DFT results

Compound & Space group & Theory & Result \\
\hline
Pd₉HfMg₂ & P4/mmm, #123 & r2SCAN meta-GGA & absorption cross section per unit volume of a small sphere in water from 400 to 700 nm 13 μm²/μm³; absorption cross section per unit volume of a small sphere in water from 700 to 1350 nm 7.0 μm²/μm³ \\
ZnIn2Te4 & P-42m & r²SCAN+rVV10 shifted to the HSE06 gap & calculated absorption onset energy minus bandgap 0.07 eV; direct absorption onset at α = 10 μm⁻¹ 2.45 eV; linear absorption coefficient (direct transitions, 589 nm) 5.3 per μm; theoretical maximum power conversion efficiency of a 0.5 μm thick solar cell from direct absorption 28.5 % \\
Ba(OH)₂·H₂O & Pmc2₁, #26 & r2SCAN meta-GGA & bandgap (r2SCAN, SOC not included) 5.00 eV \\
Al₂Pt₂Ca & P4/nmm, #129 & r2SCAN meta-GGA & Pt 5d orbital occupancy per atom 9.1; Pt 5d-band center vs. EF (occupied states) -4.02 eV; Al 3p orbital occupancy per atom 2.3; Al 3p-band center vs. EF (occupied states) -3.61 eV \\